With r²SCAN, we obtain for N-site O at the (11-21) twin boundary in TaN (WC structure type) (areal solute density 1/0.66 nm⁻²) (remark: not checked against measurements) a segregation energy from a substitutional site in bulk TaN (negative if bound) (most stable site) of -0.60 eV.